Relaxed structures from a DFT study of these cases:
- N on Si's site with added H near the interface of HfO2 on Si(001)
- N on Si's site near the interface of HfO2 on Si(001)

They can include metastable forms and reference structures, such as a clean host or a free molecule. Learned potentials proposed many of the starting structures, and made any amorphous part.

A periodic cell (H5Hf39NO90Si103, charge +1, net moment 1 μB), relaxed in r2SCAN:
238
Lattice="10.8885 0 0 0 10.8885 0 -0.3885 -0.5417 31.6355" pbc="T T T"
O 1.289 9.317 0.161
O 1.165 4.111 0.276
Si 7.619 8.354 0.411
Si 0.142 10.471 0.406
Si 5.33 10.674 0.426
Si 2.392 3.054 0.552
Si 5.8 4.953 0.746
Si 10.854 5.166 0.651
Si 2.355 8.194 0.699
Si 7.41 3.155 0.752
Si 1.214 1.298 1.693
Si 9.298 9.471 1.703
Si 6.493 1.31 1.844
Si 9.274 4.013 1.924
Si 6.66 6.776 1.919
Si 3.89 9.48 1.886
Si 3.939 4.092 1.95
Si 1.104 6.725 1.983
Si 7.97 -0.038 3.12
Si 2.519 -0.005 3.192
Si 10.689 2.588 3.152
Si 5.24 8.107 3.244
Si 10.588 8.134 3.212
Si 5.177 2.63 3.295
Si 2.544 5.426 3.293
Si 8.016 5.447 3.31
Si 9.306 1.294 4.548
Si 1.141 4.003 4.548
Si 1.115 9.506 4.533
Si 6.619 9.502 4.543
Si 6.583 4.041 4.586
Si 3.864 6.793 4.641
Si 3.837 1.291 4.653
Si 9.337 6.79 4.671
Si 10.648 -0.049 5.928
Si 7.954 2.671 5.926
Si 2.468 8.154 5.943
Si 5.247 -0.07 5.956
Si 2.478 2.68 5.962
Si 5.217 5.396 5.963
Si 10.705 5.385 5.955
Si 7.934 8.154 5.96
Si 1.104 1.325 7.293
Si 6.592 1.318 7.32
Si 3.842 4.042 7.329
Si 9.303 4.041 7.295
Si 1.148 6.767 7.333
Si 6.572 6.782 7.3
Si 3.855 9.471 7.314
Si 9.299 9.495 7.323
Si 2.48 -0.028 8.627
Si 7.94 5.425 8.635
Si 7.953 -0.037 8.702
Si 5.209 2.675 8.68
Si 10.658 2.694 8.665
Si 2.495 5.403 8.71
Si 5.188 8.082 8.689
Si 10.647 8.127 8.683
Si 3.795 1.322 10.021
Si 6.58 4.08 9.999
Si 9.281 6.756 10.04
Si 1.148 9.507 10.004
Si 6.547 9.473 10.016
Si 9.339 1.336 10.05
Si 1.1 4.053 10.063
Si 3.868 6.706 10.11
Si 5.151 -0.049 11.35
Si 7.965 2.761 11.333
Si 10.731 -0.01 11.414
Si 2.441 2.674 11.426
Si 10.636 5.422 11.44
Si 2.482 8.141 11.365
Si 7.871 8.084 11.383
Si 5.213 5.292 11.496
Si 6.487 1.448 12.528
Si 9.28 9.498 12.611
Si 1.14 6.819 12.746
Si 9.266 4.068 12.821
Si 6.534 6.717 12.817
Si 3.823 9.467 12.757
Si 1.169 1.348 12.902
Si 3.79 3.916 12.89
Si 7.86 0.095 13.744
Si 10.622 8.204 14.029
Si 2.526 5.474 14.13
Si 5.13 8.074 14.139
Si 2.705 0.05 14.223
Si 10.652 2.765 14.229
Si 7.845 5.352 14.227
Si 4.307 2.714 14.931
N 4.036 0.924 15.112
Si 6.558 9.664 15.094
Si 9.072 1.326 15.294
Si 1.126 9.542 15.446
Si 1.107 4.253 15.542
Si 9.284 6.831 15.463
Si 6.312 4.029 15.607
Si 3.826 6.777 15.7
Si 5.017 0.048 16.264
Si 7.962 8.469 16.449
Si 10.256 -0.22 16.532
Si 7.457 2.352 16.693
Si 1.884 7.709 16.699
Si 2.856 3.294 16.814
Si 0.187 6.008 16.757
O 6.027 1.281 17.142
Si 5.078 5.302 17.237
O 9.114 9.545 17.183
O 6.76 7.894 17.344
O 4.219 10.243 17.464
O 3.887 4.219 17.801
O 2.323 2.211 17.919
O 10.542 0.484 17.986
H 5.621 1.516 18.013
H 7.988 2.64 18.042
H 2.072 8.085 18.119
O -0.04 5.503 18.274
O 5.812 5.794 18.616
Hf 6.065 7.948 19.216
Hf 1.069 1.447 19.326
Hf 9.31 10.198 19.302
O 1.663 10.337 19.435
O 7.894 8.837 19.451
Hf 3.683 10.04 19.463
O 3.962 7.917 19.552
O 4.427 1.128 19.743
O 10.634 2.859 19.728
O 8.099 0.827 19.852
O 8.586 6.124 19.882
O 6.061 3.024 19.969
Hf 10.146 4.856 19.995
O 5.629 9.817 20.11
Hf 4.032 3.21 20.241
O 10.235 8.726 20.304
O 2.562 4.604 20.497
Hf 6.908 4.934 20.51
O 10.55 0.394 20.728
Hf 6.265 0.859 20.747
O 8.559 3.732 20.669
O 2.193 2.044 20.933
O 6.599 7.124 20.93
O 4.893 5.057 21.106
Hf 3.371 6.638 21.139
Hf 8.502 7.857 21.238
Hf 9.262 1.966 21.367
Hf 0.947 9.603 21.404
O 0.413 5.298 21.541
O 3.009 10.124 21.457
O 1.594 7.658 21.589
O 7.611 9.822 21.909
O 7.356 1.876 22.19
O 4.217 2.788 22.235
Hf 1.7 3.821 22.253
O 4.424 7.757 22.31
O 9.207 6.306 22.442
O 5.278 0.287 22.536
O -0.167 2.817 22.514
O 6.98 4.86 22.55
Hf 3.252 0.787 22.718
O 10.221 8.73 22.834
O 3.113 5.432 22.936
Hf 5.778 9.038 22.9
Hf 0.23 6.771 23.018
O 1.184 -0.233 23.188
Hf 5.076 4.492 23.256
O 9.32 0.746 23.362
O 7.531 7.949 23.363
O 2.112 2.25 23.598
Hf 8.689 9.754 23.739
Hf 7.91 5.97 24.049
Hf 0.296 1.476 24.054
Hf 6.845 1.485 24.122
O 0.932 5.032 24.056
O 1.704 7.712 24.35
O 3.398 -0.333 24.45
O 6.052 3.235 24.483
O 5.791 5.983 24.513
O 6.72 10.365 24.469
O 5.071 8.542 24.795
O 10.01 6.643 24.856
Hf 2.687 5.976 24.965
O 3.725 4.217 25.087
O 8.63 4.39 25.225
Hf 1.725 9.546 25.284
O 0.344 2.845 25.521
O 5.152 1.304 25.576
O 8.073 1.504 25.745
O 8.906 9.577 25.714
O 0.795 0.383 25.751
Hf -0.288 4.784 25.777
O 7.729 6.959 25.908
Hf 4.847 10.247 25.928
Hf 5.763 7.196 26.156
Hf 4.464 2.984 26.41
O 3.733 6.817 26.499
O 1.49 5.646 26.563
Hf 9.485 7.738 26.595
O 0.413 8.702 26.726
O 3.108 9.479 26.786
Hf 7.871 3.269 26.857
O 6.009 4.184 26.923
O 6.283 9.148 27.076
Hf 8.08 -0.18 27.33
Hf 0.555 1.804 27.346
O 2.592 2.664 27.34
O 9.854 3.358 27.348
O 9.976 5.964 27.528
O 9.888 0.477 27.845
O 4.57 0.278 27.948
O 7.145 1.651 27.994
Hf 2.433 6.654 28.153
O 6.187 6.694 28.162
O 8.977 8.885 28.226
O 1.496 0.205 28.539
O 3.76 5.246 28.668
Hf -0.012 9.71 28.716
O 4.81 2.91 28.791
O 7.9 4.27 28.755
Hf 3.173 9.919 28.836
Hf 5.934 4.846 28.924
Hf 10.178 4.595 29.03
O 1.684 8.454 29.012
O 0.609 2.946 29.078
O 6.997 -0.487 29.212
Hf 2.583 3.589 29.162
O 1.289 5.34 29.199
O 4.374 8.359 29.206
Hf 6.367 8.447 29.219
Hf 5.71 1.129 29.291
O 7.49 7.327 30.523
O 10.233 10.265 30.518
O 4.423 -0.096 30.615
O 2.799 2.415 30.768
O 5.366 4.84 30.82
H 7.219 2.279 30.898
O 9.797 5.111 30.901
H 2.626 6.97 31.185
O 6.056 8.978 31.577

A periodic cell (H5Hf39NO90Si103), relaxed in r2SCAN:
238
Lattice="10.8885 0 0 0 10.8885 0 -0.3885 -0.5417 31.6355" pbc="T T T"
O 1.294 9.308 0.164
O 1.172 4.106 0.278
Si 7.621 8.345 0.415
Si 0.147 10.463 0.412
Si 5.329 10.665 0.435
Si 2.397 3.047 0.561
Si 10.86 5.159 0.664
Si 2.358 8.187 0.709
Si 7.412 3.146 0.76
Si 5.804 4.946 0.753
Si 1.22 1.289 1.701
Si 9.302 9.462 1.708
Si 6.497 1.299 1.853
Si 9.28 4.002 1.932
Si 6.666 6.767 1.926
Si 3.894 9.471 1.897
Si 3.944 4.085 1.959
Si 1.11 6.717 1.996
Si 7.976 -0.048 3.131
Si 2.524 -0.013 3.203
Si 10.695 2.579 3.163
Si 10.593 8.126 3.224
Si 5.182 2.622 3.306
Si 2.551 5.417 3.307
Si 8.022 5.437 3.319
Si 5.247 8.098 3.254
Si 1.121 9.499 4.546
Si 9.315 1.283 4.561
Si 1.149 3.992 4.561
Si 6.591 4.032 4.598
Si 6.627 9.49 4.556
Si 3.843 1.282 4.665
Si 3.873 6.783 4.655
Si 9.343 6.78 4.683
Si 10.658 -0.058 5.946
Si 7.962 2.661 5.939
Si 5.256 -0.078 5.967
Si 2.483 2.668 5.979
Si 5.226 5.387 5.979
Si 10.711 5.374 5.967
Si 2.478 8.147 5.955
Si 7.94 8.14 5.977
Si 1.111 1.318 7.319
Si 6.602 1.307 7.335
Si 3.853 4.029 7.343
Si 9.31 4.029 7.31
Si 1.157 6.757 7.341
Si 6.578 6.77 7.324
Si 3.865 9.466 7.327
Si 9.305 9.487 7.337
Si 2.502 -0.03 8.649
Si 7.963 -0.047 8.719
Si 5.22 2.664 8.697
Si 10.655 2.681 8.691
Si 2.505 5.393 8.719
Si 7.941 5.401 8.657
Si 5.2 8.085 8.708
Si 10.656 8.115 8.69
Si 6.602 4.041 10.032
Si 9.292 6.739 10.045
Si 1.163 9.495 10.008
Si 6.549 9.481 10.044
Si 3.831 1.303 10.056
Si 9.326 1.338 10.084
Si 1.113 4.042 10.074
Si 3.881 6.697 10.116
Si 5.23 -0.006 11.412
Si 10.744 -0.02 11.407
Si 2.468 2.676 11.437
Si 7.913 2.682 11.413
Si 10.639 5.404 11.447
Si 2.492 8.13 11.369
Si 7.887 8.075 11.379
Si 5.221 5.276 11.496
Si 9.266 9.521 12.606
Si 1.124 6.826 12.75
Si 3.846 9.469 12.732
Si 6.327 1.596 12.758
Si 9.266 4.043 12.818
Si 6.548 6.701 12.805
Si 1.172 1.351 12.893
Si 3.775 3.961 12.91
Si 7.84 0.131 13.687
Si 10.605 8.217 14.009
Si 2.496 5.484 14.124
Si 5.132 8.053 14.113
Si 2.724 0.057 14.188
Si 10.656 2.752 14.238
Si 7.862 5.346 14.225
Si 4.429 2.722 14.848
Si 6.574 9.639 15.029
N 4.033 0.937 15.076
Si 9.053 1.328 15.279
Si 1.121 9.548 15.423
Si 9.296 6.832 15.457
Si 6.354 4.037 15.621
Si 1.147 4.211 15.569
Si 3.836 6.758 15.688
Si 5.15 0.168 16.17
Si 7.966 8.481 16.419
Si 10.249 -0.204 16.508
Si 7.38 2.261 16.695
Si 0.187 5.975 16.746
Si 1.878 7.687 16.671
Si 2.961 3.253 16.805
H 3.408 9.852 16.897
O 6.069 1.232 17.013
Si 5.124 5.298 17.23
O 9.107 9.559 17.176
O 6.756 7.931 17.33
O 4.149 10.284 17.364
O 3.943 4.217 17.834
O 10.561 0.478 17.98
O 2.401 2.253 18.013
H 7.975 2.59 18.011
H 2.088 8.097 18.085
O -0.046 5.516 18.282
O 5.841 5.814 18.623
Hf 6.083 7.966 19.194
Hf 1.064 1.449 19.315
Hf 9.309 10.199 19.284
O 7.919 8.815 19.45
O 1.669 10.34 19.442
O 3.974 7.951 19.576
Hf 3.674 10.05 19.623
O 10.617 2.85 19.726
O 8.118 0.828 19.859
O 4.295 1.115 19.943
O 8.589 6.125 19.904
O 5.684 9.901 19.938
O 6.018 3.013 20.02
Hf 10.145 4.85 19.99
Hf 3.98 3.221 20.162
O 10.233 8.729 20.311
O 2.535 4.615 20.499
Hf 6.894 4.95 20.496
O 10.549 0.387 20.732
Hf 6.253 0.939 20.69
O 8.541 3.733 20.654
O 6.594 7.142 20.926
O 2.119 2.046 20.973
O 4.873 5.078 21.082
Hf 3.371 6.644 21.143
Hf 8.496 7.854 21.241
Hf 9.262 1.97 21.353
Hf 0.907 9.597 21.422
O 2.996 10.069 21.517
O 0.396 5.277 21.558
O 1.577 7.65 21.588
O 7.599 9.791 21.921
O 7.358 1.88 22.177
O 4.127 2.853 22.223
Hf 1.711 3.809 22.264
O 4.429 7.78 22.307
O 5.284 0.307 22.504
O -0.172 2.812 22.528
O 6.963 4.883 22.539
O 9.201 6.311 22.464
Hf 3.26 0.837 22.683
O 10.216 8.729 22.84
O 3.106 5.465 22.939
Hf 5.777 9.051 22.935
Hf 0.228 6.756 23.02
O 1.162 -0.239 23.207
Hf 5.058 4.505 23.232
O 9.295 0.746 23.379
O 7.517 7.944 23.399
O 2.109 2.239 23.632
Hf 8.683 9.747 23.74
Hf 0.282 1.477 24.062
Hf 6.858 1.49 24.11
O 0.936 5.032 24.072
Hf 7.898 5.966 24.058
O 3.411 -0.305 24.433
O 6.024 3.224 24.434
O 1.702 7.719 24.352
O 5.781 5.981 24.526
O 6.704 10.376 24.475
O 5.059 8.544 24.812
O 10.01 6.641 24.867
Hf 2.685 5.988 24.973
O 3.716 4.227 25.086
O 8.625 4.386 25.238
Hf 1.73 9.566 25.262
O 0.331 2.847 25.529
O 5.169 1.317 25.602
O 8.887 9.576 25.718
O 0.798 0.392 25.763
O 8.066 1.51 25.755
Hf -0.29 4.788 25.788
O 7.729 6.95 25.926
Hf 4.841 10.261 25.932
Hf 5.764 7.198 26.165
Hf 4.456 2.992 26.406
O 3.733 6.824 26.511
O 1.49 5.653 26.575
Hf 9.489 7.741 26.596
O 0.406 8.718 26.712
O 3.102 9.498 26.78
Hf 7.877 3.263 26.876
O 6.014 4.171 26.92
O 6.278 9.15 27.084
Hf 8.075 -0.185 27.341
O 2.591 2.666 27.346
Hf 0.554 1.808 27.351
O 9.859 3.364 27.363
O 9.979 5.971 27.541
O 9.886 0.481 27.848
O 4.573 0.275 27.96
O 7.157 1.647 28.019
Hf 2.442 6.656 28.164
O 6.179 6.69 28.17
O 8.979 8.888 28.23
O 1.497 0.21 28.547
O 3.764 5.238 28.669
Hf -0.012 9.712 28.714
O 4.812 2.905 28.797
O 7.899 4.271 28.767
Hf 3.169 9.922 28.834
Hf 5.932 4.839 28.93
Hf 10.188 4.601 29.043
O 1.677 8.455 29.005
O 0.612 2.947 29.088
O 6.992 -0.496 29.222
Hf 2.586 3.584 29.172
O 1.296 5.34 29.212
O 4.355 8.345 29.2
Hf 6.352 8.442 29.23
Hf 5.712 1.126 29.305
O 7.487 7.323 30.522
O 10.24 10.258 30.521
O 4.422 -0.108 30.619
O 2.804 2.408 30.774
O 5.37 4.835 30.825
H 7.215 2.271 30.903
O 9.804 5.109 30.913
H 2.629 6.965 31.192
O 6.051 8.965 31.575

A periodic cell (H5Hf39NO90Si103), relaxed in r2SCAN:
238
Lattice="10.8885 0 0 0 10.8885 0 -0.3885 -0.5417 31.6355" pbc="T T T"
O 1.272 9.316 0.167
O 1.153 4.114 0.278
Si 7.606 8.358 0.427
Si 0.131 10.478 0.415
Si 5.312 10.674 0.438
Si 2.381 3.059 0.564
Si 10.843 5.17 0.662
Si 2.338 8.197 0.717
Si 7.391 3.155 0.771
Si 5.787 4.958 0.76
Si 1.202 1.303 1.706
Si 9.283 9.479 1.715
Si 6.472 1.31 1.863
Si 9.261 4.018 1.935
Si 6.645 6.781 1.933
Si 3.873 9.484 1.902
Si 3.924 4.1 1.964
Si 1.087 6.728 2.001
Si 7.953 -0.036 3.141
Si 2.502 0 3.21
Si 10.674 2.592 3.167
Si 10.571 8.139 3.23
Si 5.156 2.636 3.314
Si 2.528 5.429 3.313
Si 8.001 5.45 3.325
Si 5.225 8.111 3.261
Si 9.292 1.299 4.567
Si 1.125 4.005 4.57
Si 6.567 4.047 4.604
Si 1.098 9.513 4.553
Si 6.602 9.503 4.566
Si 3.814 1.298 4.675
Si 3.849 6.797 4.661
Si 9.319 6.795 4.69
Si 7.937 2.675 5.944
Si 5.23 -0.06 5.974
Si 10.632 -0.044 5.954
Si 2.451 2.68 5.994
Si 5.202 5.401 5.987
Si 10.687 5.388 5.974
Si 2.454 8.161 5.961
Si 7.916 8.153 5.988
Si 1.074 1.331 7.338
Si 6.577 1.322 7.341
Si 3.828 4.04 7.35
Si 9.283 4.044 7.316
Si 1.133 6.772 7.348
Si 6.553 6.784 7.336
Si 3.835 9.486 7.333
Si 9.28 9.502 7.349
Si 2.468 -0.02 8.663
Si 7.936 -0.029 8.731
Si 5.194 2.674 8.705
Si 10.611 2.695 8.711
Si 2.479 5.406 8.722
Si 7.917 5.412 8.668
Si 5.174 8.111 8.711
Si 10.632 8.128 8.7
Si 6.568 4.057 10.043
Si 1.124 9.51 10.029
Si 3.8 1.316 10.063
Si 9.275 1.356 10.118
Si 1.083 4.056 10.075
Si 3.853 6.726 10.107
Si 9.266 6.754 10.055
Si 6.523 9.502 10.057
Si 5.176 -0.012 11.43
Si 10.708 0.002 11.432
Si 2.441 2.695 11.433
Si 2.464 8.137 11.378
Si 7.863 8.094 11.388
Si 7.858 2.708 11.458
Si 5.199 5.322 11.482
Si 10.616 5.417 11.452
Si 9.235 9.529 12.63
Si 6.299 1.545 12.808
Si 9.252 4.056 12.83
Si 6.537 6.72 12.816
Si 1.109 6.826 12.76
Si 3.817 9.454 12.761
Si 1.173 1.353 12.902
Si 3.765 3.998 12.871
Si 7.798 0.086 13.774
Si 10.61 8.239 14.012
Si 2.481 5.476 14.136
Si 5.12 8.048 14.146
Si 2.722 0.054 14.217
Si 10.645 2.747 14.23
Si 7.875 5.381 14.229
Si 4.65 2.63 14.602
N 4.047 0.925 15.072
Si 6.507 9.629 15.144
Si 9.054 1.332 15.29
Si 9.327 6.839 15.449
Si 1.132 9.548 15.434
Si 6.381 4.066 15.598
Si 1.136 4.185 15.571
Si 3.819 6.739 15.707
Si 5.066 0.166 16.298
Si 7.973 8.445 16.436
Si 10.249 -0.216 16.5
Si 3.074 3.205 16.568
Si 7.392 2.292 16.686
Si 0.224 5.987 16.745
Si 1.893 7.71 16.684
O 6.079 1.289 16.977
Si 5.092 5.246 17.232
O 9.11 9.547 17.184
O 6.819 7.814 17.368
H 3 1.102 17.523
O 4.073 10.517 17.49
O 2.474 1.932 17.683
O 3.929 4.085 17.778
O 10.555 0.476 17.972
H 7.989 2.626 18.002
H 2.068 8.097 18.106
O -0.028 5.555 18.288
O 5.771 5.759 18.649
Hf 6.085 7.935 19.202
Hf 1.009 1.426 19.349
Hf 9.304 10.196 19.269
O 1.673 10.349 19.447
O 7.91 8.828 19.459
Hf 3.704 10.056 19.477
O 3.983 7.944 19.558
O 10.631 2.89 19.651
O 8.135 0.831 19.877
O 4.328 1.145 19.947
O 8.59 6.134 19.894
Hf 10.158 4.875 19.981
O 5.675 9.871 19.983
O 6.074 3.022 20.051
Hf 4.059 3.246 20.236
O 10.238 8.76 20.315
O 2.592 4.655 20.489
Hf 6.921 4.947 20.522
O 10.588 0.437 20.707
Hf 6.261 0.901 20.702
O 8.577 3.748 20.689
O 2.145 2.123 20.886
O 6.606 7.134 20.936
O 4.911 5.083 21.136
Hf 3.386 6.657 21.135
Hf 8.506 7.871 21.244
Hf 9.25 1.98 21.369
Hf 0.958 9.601 21.407
O 0.423 5.296 21.542
O 3.01 10.104 21.474
O 1.597 7.66 21.589
O 7.603 9.807 21.926
O 7.361 1.875 22.194
Hf 1.729 3.831 22.245
O 4.159 2.847 22.253
O 4.438 7.786 22.313
O 5.302 0.306 22.528
O -0.152 2.821 22.499
O 9.215 6.316 22.451
O 6.991 4.87 22.568
Hf 3.278 0.8 22.681
O 10.222 8.733 22.842
O 3.117 5.469 22.944
Hf 5.784 9.051 22.938
Hf 0.237 6.767 23.017
O 1.183 -0.236 23.193
Hf 5.075 4.517 23.261
O 9.331 0.745 23.351
O 7.533 7.952 23.392
O 2.116 2.239 23.582
Hf 8.696 9.759 23.741
Hf 0.303 1.486 24.042
Hf 6.832 1.49 24.116
O 0.94 5.04 24.064
Hf 7.917 5.979 24.059
O 1.706 7.724 24.35
O 3.422 -0.323 24.426
O 6.036 3.236 24.479
O 5.798 5.991 24.533
O 6.715 10.373 24.492
O 5.072 8.54 24.819
O 10.016 6.646 24.863
Hf 2.689 5.995 24.973
O 3.72 4.233 25.092
O 8.635 4.395 25.236
Hf 1.733 9.567 25.266
O 0.348 2.853 25.516
O 5.148 1.313 25.591
O 0.806 0.398 25.748
O 8.068 1.511 25.74
O 8.902 9.581 25.718
Hf -0.281 4.791 25.783
O 7.739 6.961 25.929
Hf 4.848 10.256 25.938
Hf 5.774 7.198 26.177
Hf 4.465 2.998 26.409
O 3.738 6.827 26.513
O 1.494 5.659 26.573
Hf 9.5 7.745 26.599
O 0.416 8.723 26.713
O 3.104 9.502 26.78
Hf 7.878 3.267 26.861
O 6.017 4.184 26.929
O 6.284 9.149 27.092
Hf 8.081 -0.184 27.336
Hf 0.559 1.811 27.341
O 2.597 2.669 27.343
O 9.862 3.363 27.35
O 9.984 5.971 27.538
O 9.89 0.485 27.84
O 4.579 0.274 27.96
O 7.152 1.647 28.002
Hf 2.449 6.66 28.168
O 6.188 6.693 28.182
O 8.988 8.893 28.229
O 1.499 0.216 28.542
O 3.769 5.241 28.67
Hf -0.011 9.721 28.721
O 4.817 2.906 28.801
O 7.907 4.266 28.763
Hf 3.17 9.928 28.838
Hf 5.94 4.841 28.937
Hf 10.186 4.599 29.038
O 1.677 8.462 29.009
O 0.613 2.95 29.079
O 7 -0.491 29.225
Hf 2.587 3.588 29.171
O 1.3 5.342 29.209
O 4.351 8.345 29.197
Hf 6.349 8.448 29.239
Hf 5.719 1.128 29.304
O 7.481 7.334 30.535
O 10.234 10.275 30.521
O 4.414 -0.103 30.615
O 2.792 2.42 30.779
O 5.367 4.841 30.829
H 7.192 2.277 30.912
O 9.798 5.117 30.904
H 2.61 6.975 31.2
O 6.035 8.975 31.579

A periodic cell (H5Hf39NO90Si103), relaxed in r2SCAN:
238
Lattice="10.8885 0 0 0 10.8885 0 -0.3885 -0.5417 31.6355" pbc="T T T"
O 1.284 9.313 0.164
O 1.16 4.111 0.278
Si 7.61 8.355 0.412
Si 0.139 10.469 0.409
Si 5.322 10.675 0.43
Si 2.388 3.056 0.557
Si 5.795 4.954 0.747
Si 10.848 5.167 0.657
Si 2.349 8.193 0.711
Si 7.402 3.153 0.761
Si 1.21 1.297 1.699
Si 9.291 9.47 1.706
Si 6.483 1.308 1.856
Si 9.268 4.013 1.931
Si 6.654 6.776 1.923
Si 3.885 9.481 1.895
Si 3.934 4.094 1.956
Si 1.097 6.724 1.995
Si 7.964 -0.041 3.132
Si 2.512 -0.005 3.203
Si 10.684 2.587 3.161
Si 10.58 8.134 3.224
Si 5.168 2.631 3.309
Si 2.539 5.424 3.305
Si 8.009 5.447 3.318
Si 5.236 8.106 3.253
Si 1.109 9.507 4.547
Si 9.302 1.292 4.561
Si 1.136 4 4.563
Si 6.578 4.041 4.599
Si 6.614 9.498 4.559
Si 3.826 1.292 4.668
Si 3.86 6.792 4.654
Si 9.329 6.788 4.685
Si 10.643 -0.05 5.948
Si 7.949 2.669 5.941
Si 5.242 -0.068 5.969
Si 2.465 2.675 5.986
Si 5.213 5.396 5.981
Si 10.698 5.382 5.969
Si 7.926 8.149 5.981
Si 2.465 8.155 5.956
Si 1.09 1.326 7.328
Si 6.588 1.316 7.338
Si 3.839 4.036 7.345
Si 9.297 4.037 7.313
Si 1.144 6.764 7.344
Si 6.563 6.779 7.33
Si 3.85 9.476 7.33
Si 9.291 9.496 7.342
Si 2.486 -0.022 8.653
Si 7.947 -0.037 8.725
Si 5.206 2.673 8.703
Si 10.631 2.688 8.705
Si 2.491 5.399 8.722
Si 7.929 5.408 8.661
Si 5.185 8.096 8.713
Si 10.644 8.124 8.694
Si 6.585 4.054 10.039
Si 9.278 6.748 10.048
Si 1.147 9.504 10.016
Si 3.813 1.312 10.06
Si 9.296 1.347 10.104
Si 1.1 4.047 10.079
Si 3.864 6.707 10.118
Si 6.532 9.493 10.052
Si 5.197 -0.008 11.423
Si 10.73 -0.008 11.417
Si 2.458 2.685 11.444
Si 7.876 2.694 11.439
Si 10.629 5.413 11.449
Si 2.477 8.135 11.375
Si 7.873 8.086 11.382
Si 5.209 5.296 11.501
Si 9.256 9.522 12.611
Si 6.291 1.58 12.792
Si 9.258 4.049 12.819
Si 6.539 6.721 12.817
Si 1.115 6.83 12.755
Si 3.826 9.466 12.752
Si 1.175 1.345 12.905
Si 3.775 3.969 12.912
Si 7.82 0.121 13.699
Si 10.601 8.226 14.017
Si 2.5 5.495 14.125
Si 5.131 8.072 14.142
Si 2.702 0.03 14.226
Si 10.663 2.764 14.23
Si 7.873 5.369 14.22
Si 4.496 2.651 14.784
N 4.021 0.883 15.127
Si 6.583 9.654 15.083
Si 9.077 1.307 15.259
Si 1.121 9.531 15.44
Si 9.313 6.828 15.46
Si 6.349 4.069 15.597
Si 1.16 4.208 15.558
Si 3.829 6.766 15.702
Si 5.035 0.027 16.253
Si 7.978 8.458 16.442
Si 10.259 -0.22 16.518
Si 7.489 2.365 16.651
Si 0.217 5.977 16.741
Si 1.888 7.7 16.694
Si 2.979 3.213 16.755
O 6.062 1.282 17.106
Si 5.111 5.294 17.231
O 9.118 9.547 17.189
O 6.783 7.892 17.355
O 4.278 10.235 17.495
O 3.959 4.168 17.802
O 2.377 2.21 17.937
O 10.549 0.49 17.977
H 5.654 1.562 17.956
H 8.018 2.629 18.008
H 2.056 8.093 18.114
O -0.042 5.511 18.271
O 5.821 5.805 18.627
Hf 6.062 7.955 19.21
Hf 1.078 1.455 19.293
Hf 9.309 10.206 19.288
O 1.67 10.348 19.44
O 3.959 7.921 19.549
O 7.88 8.86 19.46
Hf 3.687 10.047 19.466
O 10.639 2.862 19.724
O 8.095 0.834 19.847
O 4.417 1.124 19.775
O 8.591 6.138 19.887
O 6.052 3.027 19.969
Hf 10.15 4.862 19.981
Hf 4.018 3.219 20.186
O 5.611 9.808 20.182
O 10.232 8.734 20.294
O 2.554 4.614 20.477
Hf 6.902 4.944 20.493
O 8.555 3.739 20.644
O 10.547 0.398 20.721
Hf 6.264 0.875 20.746
O 2.18 2.049 20.926
O 6.599 7.135 20.927
O 4.886 5.066 21.089
Hf 3.364 6.644 21.124
Hf 8.505 7.862 21.23
Hf 9.266 1.976 21.347
Hf 0.941 9.614 21.399
O 0.412 5.298 21.538
O 3.003 10.128 21.47
O 1.586 7.664 21.582
O 7.613 9.836 21.913
O 7.362 1.892 22.182
O 4.183 2.817 22.212
Hf 1.708 3.817 22.234
O 4.421 7.751 22.306
O 9.205 6.309 22.444
O -0.17 2.82 22.509
O 6.973 4.869 22.538
O 5.283 0.327 22.552
Hf 3.253 0.812 22.697
O 10.21 8.73 22.826
O 3.102 5.438 22.925
Hf 5.774 9.049 22.863
Hf 0.228 6.772 23.009
O 1.167 -0.235 23.196
Hf 5.065 4.497 23.231
O 9.308 0.752 23.37
O 7.519 7.953 23.355
O 2.105 2.254 23.597
Hf 8.682 9.756 23.734
Hf 0.287 1.482 24.048
Hf 7.901 5.975 24.04
Hf 6.844 1.487 24.107
O 0.927 5.038 24.055
O 1.699 7.719 24.344
O 3.391 -0.312 24.443
O 6.03 3.23 24.455
O 5.784 5.982 24.509
O 6.714 10.368 24.462
O 5.066 8.549 24.775
O 10.007 6.648 24.854
Hf 2.681 5.981 24.953
O 3.715 4.223 25.079
O 8.622 4.394 25.225
Hf 1.722 9.56 25.266
O 0.334 2.851 25.517
O 5.159 1.309 25.585
O 8.06 1.507 25.749
O 8.896 9.583 25.714
O 0.792 0.393 25.751
Hf -0.294 4.791 25.772
O 7.724 6.966 25.901
Hf 4.843 10.251 25.91
Hf 5.756 7.205 26.139
Hf 4.457 2.989 26.397
O 3.73 6.821 26.492
O 1.486 5.652 26.559
Hf 9.482 7.744 26.588
O 0.405 8.713 26.715
O 3.104 9.485 26.775
Hf 7.87 3.268 26.859
O 6.007 4.175 26.917
O 6.275 9.151 27.07
Hf 8.073 -0.177 27.329
Hf 0.55 1.809 27.34
O 2.588 2.667 27.336
O 9.853 3.364 27.349
O 9.973 5.971 27.527
O 9.883 0.481 27.843
O 4.567 0.278 27.946
O 7.15 1.655 28.008
Hf 2.433 6.657 28.145
O 6.178 6.694 28.151
O 8.974 8.888 28.224
O 1.493 0.209 28.537
O 3.758 5.246 28.662
Hf -0.017 9.713 28.71
O 4.804 2.91 28.791
O 7.896 4.277 28.754
Hf 3.168 9.921 28.823
Hf 5.928 4.847 28.919
Hf 10.179 4.601 29.029
O 1.677 8.455 29.002
O 0.606 2.95 29.076
O 6.988 -0.491 29.208
Hf 2.581 3.589 29.16
O 1.289 5.343 29.195
O 4.362 8.354 29.198
Hf 6.355 8.444 29.213
Hf 5.704 1.128 29.291
O 7.477 7.328 30.52
O 10.235 10.261 30.517
O 4.418 -0.097 30.614
O 2.793 2.421 30.77
O 5.367 4.838 30.818
H 7.208 2.273 30.906
O 9.798 5.112 30.902
H 2.62 6.968 31.196
O 6.047 8.978 31.576
